{"formula": "second saddle point on the aqueous OH⁻/N(CH3)4⁺ cleavage path of the Si-Ge bond of SiH(OH)2-GeH3 (cluster model of SiGe), OH⁻ attacking", "case": "3 further explicit waters, etchant at 1 mol/L, its parts already together, associative path; at this point: Si-Ge breaks", "xc": "ωB97M-V/SMD//B3LYP-D4", "WBI(Si–Ge_leaving)": 0.51, "intrinsic atomic orbital (IAO) charge on the Si center [e]": 1.48, "IAO partial charge of the leaving germanium atom [e]": -0.19}
{"formula": "intermediate in aqueous HO2⁻ oxidation of the Si-Ge bond in the SiH2(GeH3)-GeH3 SiGe cluster model", "case": "no further explicit waters, etchant at 1 mol/L, multistep oxidation; at this point: adduct", "xc": "ωB97M-V/SMD//B3LYP-D4", "WBI(Si–Ge_leaving)": 0.90, "intrinsic atomic orbital (IAO) charge on the Si center [e]": 0.63, "IAO partial charge of the leaving germanium atom [e]": 0.15, "Wiberg bond index (WBI) for the new Si-O bond": 0.44}
{"formula": "second transition state for Si–Ge bond cleavage in Si(OH)3-Ge(SiH3)3 (SiGe cluster model) by HF in aqueous solution", "case": "3 further explicit waters, etchant at 1 mol/L, associative path; at this point: Si-Ge breaks", "xc": "ωB97M-V/SMD//B3LYP-D4", "WBI(Si–Ge_leaving)": 0.40, "intrinsic atomic orbital (IAO) charge on the Si center [e]": 1.84, "IAO partial charge of the leaving germanium atom [e]": -0.57}